First-principles data

Al4Ca2CuPt in Amm2
functional: r²SCAN
states at the Fermi level per eV per atom of its element (Ca 3d): 0.38
states at the Fermi level per eV per atom of its element (Pt 5d): 0.16
states at the Fermi level per eV per atom of its element (Cu 3d): 0.074
states at the Fermi level per eV per atom of its element (Al 3p): 0.40

CFY2 in P2/m
functional: r²SCAN
bulk modulus: 95 GPa